DFT results

DFT-r2SCAN run on tetragonal AgPdHf4 (P4/mmm), species: Ag finished: energy to give off solid Ag = 0.32 eV per Ag atom, first-step mass loss due to Ag release = 11.6 %